Simulation summary

Ru(0001), with a quarter layer of O in hcp hollows (2×2), Cl atom (bonded to W, and to Ru of the surface; one of 2 alike) of intact adsorbed WCl5, coverage 0.99 per nm²
functional: r2SCAN+rVV10
bond distance R(Cl–W): 2.43 Å
r(Cl_ads–Ru_surf): 2.46 Å
height above the topmost non-hydrogen atom of the adsorbate-free surface: 1.3 Å